{"compound": "C7H4N2F2", "space_group": "P-1", "method": "r2SCAN+rVV10", "calculated direct band gap [eV]": 3.46}
{"compound": "La4RhIrSe2", "space_group": "P2/m", "method": "r2SCAN+rVV10", "DOS(EF) (with SOC) [per eV per atom]": 0.64}